DFT results

Task: estimate the r2SCAN+SOC result for Zr3Ti3Al2Si (P-62m).
Answer: average volume per atom 18.7 Å^3/atom